{"formula": "Σ9(221)[1-10] STGB in CsCl-type NiAl with Mn substituted for Al", "case": "solute concentration per unit boundary area: 1.35 nm⁻²", "xc": "PBEsol", "remark": "not checked against measurements; a lower structure may exist", "ΔE_seg, most stable site, referenced to the like site in bulk NiAl (negative for binding) [eV]": -0.12}